{"formula": "AlGaIn2O6", "sg": "R3, #146", "case": "neutral In vacancy (VIn) (site 1 of 2), 40-atom supercell, referenced to the pure elements", "xc": "MACE-MPA-0 (machine-learned potential)", "defect formation energy [eV]": 7.01}
{"formula": "MoS3SeW", "sg": "P3m1, #156", "case": "neutral S vacancy (VS) (site 2 of 6), 36-atom supercell, referenced to the pure elements", "xc": "PBE+D3(BJ)", "defect formation energy [eV]": 3.50}
{"formula": "aurostibite (gold diantimonide)", "case": "neutral Sb vacancy (VSb), Au-rich case, periodic cell with 24 atoms", "xc": "GGA-PBE", "remark": "doubtful", "defect formation energy [eV]": 1.08}
{"formula": "pyrite-type PtSb2", "sg": "Pa-3", "case": "neutral Sb-on-Pt antisite, 48-atom cell, Sb-rich", "xc": "PET-OMat-S (machine-learned potential)", "defect formation energy [eV]": 0.89}
{"formula": "alpha-tin", "sg": "Fd-3m, #227", "case": "neutral O interstitial (O_i), 32-atom supercell, referenced to the pure elements", "xc": "LDA", "remark": "doubtful: it includes the strain energy of another functional's geometry", "defect formation energy [eV]": -1.54}
{"formula": "ordered Hf0.75Ti0.25N", "sg": "I4/mmm, #139", "case": "neutral C interstitial (C_i), 32-atom supercell, referenced to the pure elements", "xc": "SCAN", "remark": "doubtful: it includes the strain energy of another functional's geometry", "defect formation energy [eV]": 3.95}
{"formula": "ordered SnS1.5Te0.5", "sg": "P3m1, #156", "case": "neutral Te-on-Sn antisite (TeSn) (next to 3 S and 3 Te), 24-atom supercell, referenced to the pure elements", "xc": "PET-OMAD-S (machine-learned potential)", "remark": "doubtful: it includes the strain energy of another functional's geometry", "defect formation energy [eV]": 0.92}
{"formula": "ordered W0.5Mo0.5O3", "sg": "Amm2, #38", "case": "neutral F interstitial (F_i), 32-atom supercell, referenced to the pure elements", "xc": "rev-vdW-DF2", "defect formation energy [eV]": 1.62}
{"formula": "Bi3Ga2In", "sg": "P3m1, #156", "case": "neutral Bi vacancy (VBi) (next to 3 Ga and 1 In), 24-atom supercell, referenced to the pure elements", "xc": "GGA-PBE", "defect formation energy [eV]": 1.24}
{"formula": "Ga2InScSe6", "sg": "P-3m1, #164", "case": "neutral native In interstitial (In_i), 40-atom supercell, referenced to the pure elements", "xc": "LDA", "remark": "doubtful: it includes the strain energy of another functional's geometry", "defect formation energy [eV]": -1.83}
{"formula": "C2CdO6Zn", "sg": "R-3, #148", "case": "neutral C vacancy (VC), 40-atom supercell, referenced to the pure elements", "xc": "GGA-PBEsol", "remark": "doubtful: the cell isn't fully relaxed", "defect formation energy [eV]": 9.88}
{"formula": "PdPtSTe", "sg": "Pmm2", "case": "neutral Pd-on-Pt antisite, 32-atom cell, from the pure elements", "xc": "GGA-PBE", "remark": "doubtful: it includes the strain energy of another functional's geometry", "defect formation energy [eV]": -0.16}
{"formula": "PbTe3Zr", "sg": "R3m, #160", "case": "neutral Zr vacancy (VZr), 35-atom supercell, referenced to the pure elements", "xc": "MACE-MPA-0 (machine-learned potential)", "remark": "doubtful: it includes the strain energy of another functional's geometry", "defect formation energy [eV]": 3.35}
{"formula": "ordered Sn0.125Ge0.625Si0.25", "sg": "P3m1, #156", "case": "neutral Ge vacancy (VGe) (next to 4 Si), 32-atom supercell, referenced to the pure elements", "xc": "r²SCAN", "defect formation energy [eV]": 2.75}
{"formula": "ordered Hf0.25Zr0.75O2", "sg": "Pmm2, #25", "case": "neutral O vacancy (VO) (site 2 of 6), 24-atom supercell, referenced to the pure elements", "xc": "GGA-PBEsol", "defect formation energy [eV]": 5.98}
{"formula": "AlIn2P2Sb", "sg": "Imm2, #44", "case": "neutral In-on-Al antisite (InAl), 30-atom supercell, referenced to the pure elements", "xc": "r²SCAN", "defect formation energy [eV]": 0.34}